| Compound | System | Method | Remark | Result |
|---|---|---|---|---|
| Cl/Si(001)-(2×1) with ε∥ = +1.5% | reaction SiCl2(g) + Cl* → SiCl3* (insertion in a surface bond) at a surface Si atom, 2.44 nm² cell | transition-state theory on ωB97M-V//r2SCAN+rVV10 with a CCSD(T) cluster correction | not checked against measurements | log10 of the rate of crossing the barrier in s⁻¹ (from the gas at 1 Torr, per free site, 400 °C) -1.1; log10 of the rate of crossing the barrier in s⁻¹ (from the gas at 1 Torr, per free site, 600 °C) -0.5; log10 of the rate of crossing the barrier in s⁻¹ (from the gas at 1 Torr, per free site, 800 °C) -0.1; log10 of the rate of crossing the barrier in s⁻¹ (from the gas at 1 Torr, per free site, 1000 °C) 0.2; log10 of the rate constant of crossing the barrier in s⁻¹ (from the adsorbed state, 400 °C) 7.7; log10 of the rate constant of crossing the barrier in s⁻¹ (from the adsorbed state, 600 °C) 8.6 |
| α-cristobalite SiO2(101) with 4.9 Q3 silanols (single Si-OH) per nm² | reaction O-H* + BBr3 → O-BBr2* + HBr (first ligand exchange), 1.63 nm² cell | transition-state theory on ωB97M-V//r2SCAN+rVV10 | r2SCAN+rVV10 missed its lab check on barriers | log10 of the rate of crossing the barrier in s⁻¹ (from the gas at 1 Torr, per free site, 300 °C) 4.1; log10 of the rate of crossing the barrier in s⁻¹ (from the gas at 1 Torr, per free site, 400 °C) 3.5; log10 of the rate constant of crossing the barrier in s⁻¹ (from the adsorbed state, 100 °C) 8.3; log10 of the rate constant of crossing the barrier in s⁻¹ (from the adsorbed state, 200 °C) 9.1; log10 of the rate constant of crossing the barrier in s⁻¹ (from the adsorbed state, 300 °C) 9.7; log10 of the rate constant of crossing the barrier in s⁻¹ (from the adsorbed state, 400 °C) 10.1 |